Computed values

Calculations on Ce-doped t-HfO2 (P42/nmc, 6.25% Ce on cation sites) (in-plane lattice fixed to the polar phase's (111) plane at +3% biaxial strain, most stable orientation of this phase, one Hf30Ce2O64 special quasirandom structure) with LDA (remark: the same calculation in r2SCAN+rVV10 missed its lab check; the tetragonal cell is distorted, and is tetragonal only on average) yield a mean static permittivity (at fixed strain) of 25.4, a static permittivity normal to the film (at fixed strain, with its fourfold axis at about 55° to the film's normal) of 22.9, a lowest principal static permittivity (at fixed strain) of 20.1, a middle principal static permittivity (at fixed strain) of 26.9 and a highest principal static permittivity (at fixed strain) of 29.2.
With rev-vdW-DF2, we obtain for cyclo[CH2CH2CH2CH2CH2CH2]* → cyclo[CH2CH2CH2CH2CH2CH]* + H* on Mo(321) (remark: not checked against measurements) a reaction energy (each species adsorbed separately) of -0.77 eV.
With HSE06, we obtain for Y_i in Si (charge 0, spin 3/2, about Td symmetry, nucleus: Si with 4 Si at 2.30 to 2.50 Å and 1 Y at 2.57 Å, 2.57 Å from the atom with the most spin, mean of 4 alike) (remark: the ground state is unsure; probably depends on the cell's size) a net spin on the atom (in its Voronoi cell) of 0.065 electrons, a net s spin on the atom (in its PAW sphere) of 0.008 electrons, a net p spin on the atom (in its PAW sphere) of -0.004 electrons and a net d spin on the atom (in its PAW sphere) of 0.011 electrons.
With rev-vdW-DF2, we obtain for substitutional Zn at the Si site 4.2 Å below the Si-terminated (011) surface of MnP-type RhSi (lattice parameters b < a < c) a height of Zn above the clean surface's top atoms of -4.25 Å, a displacement of Zn from the lattice site of 0.09 Å, a distance from Zn to the nearest Rh of 2.48 Å, a distance from Zn to the nearest Si of 2.66 Å, a Bader charge of Zn of 0.33 e and a largest displacement of a host atom of 0.14 Å.
With harmonic transition-state theory on RPBE//rev-vdW-DF2, we obtain for the formation of Ta(CH3)* and CH4* from Ta(CH3)2* and H* on the nitrogen-terminated (10-11) facet of ε-TaN (remark: the saddle is only one stage's, and another may be higher; DFT didn't follow the whole path) a log10 of the forward rate constant in s⁻¹ (200 °C, per site at unit coverages) of -4.6, a log10 of the forward rate constant in s⁻¹ (300 °C, per site at unit coverages) of -1.4, a log10 of the forward rate constant in s⁻¹ (400 °C, per site at unit coverages) of 0.9 and a log10 of the backward rate constant in s⁻¹ (300 °C, per site at unit coverages) of 4.0.
Calculations on the reaction Me-amd* → CH3NC(CH3)NCH2* + H* on Al/Ni-terminated NiAl(110) (Me-amd: N,N'-dimethylacetamidinate) with rev-vdW-DF2 (remark: not checked against measurements) yield a reaction energy (each species adsorbed separately) of 0.25 eV.
Calculations on H2* → 2 H* on EtCp-precovered Ru(10-15) (2.4 EtCp/nm²) (1.69 nm² surface supercell) with RPBE//rev-vdW-DF2 (remark: not checked against measurements; it may split as it lands) yield a reaction energy (each species adsorbed separately) of -0.54 eV.
With rev-vdW-DF2, we obtain for the bond scission of adsorbed NH2NH that gives NHNH* and H* on rhodium (211) (remark: not checked against measurements) a reaction energy (each species adsorbed separately) of -0.28 eV.
Calculations on the reactant complex of the gas-phase reaction Si(CH3)3(N(CH3)2) + Si(O)(OSiH3)2 → Si(CH3)3(OSi(OSiH3)2(N(CH3)2)) (singlet; second reactant: a molecular model of a silanone, which is an Si=O; surface modeled: silica) with ωB97X-D3(BJ) yield a Si-N distance (bond that the reaction breaks) of 1.86 Å, a Si-N Mayer bond order (bond that the reaction breaks) of 0.76, a Si-O distance (bond that the reaction forms) of 3.12 Å, a Si-O Mayer bond order (bond that the reaction forms) of 0.06, a Si-N distance (bond that the reaction forms) of 1.89 Å and a Si-N Mayer bond order (bond that the reaction forms) of 0.71.
With HSE06, we obtain for Ge on Al's site in wurtzite AlN in P63mc (charge 0, spin 1/2, about Cs symmetry, nucleus: Al with 4 N at 1.86 to 1.90 Å, 3.17 Å from the atom with the most spin, mean of 2 alike) (remark: this charge is never the stable one; rough, as it's sensitive to the k-mesh; the isotropic part lacks core polarization) a principal ²⁷Al hyperfine value (smallest in size) of 10.0 MHz, a principal ²⁷Al hyperfine value (middle in size) of 10.5 MHz and a principal ²⁷Al hyperfine value (largest in size) of 14.2 MHz.
Calculations on Ge_Zn in Zn2SnO4 in P4122 (site 4a, first coordination shell 6 × O, average site–O distance 2.13 Å) with HSE06 yield a distance from the Ge atom to its nearest neighbour, O (charge +2) of 1.89 Å and a displacement of the Ge atom from the lattice site (charge +2) of 0.07 Å.
With r2SCAN ΔSCF, we obtain for a Zn atom (neighbours O at 1.95, 1.95, 1.98 and 2.10 Å; nearest metal Ga at 2.98 Å) in a-InGaZnO (In:Ga:Zn = 3:1:2) (sample 3, generated by quenching, no defect introduced) (remark: not checked against measurements; a learned potential made the glass) a core-level Zn 2p binding-energy shift (relative to its element's mean in the defect-free film) of -0.08 eV.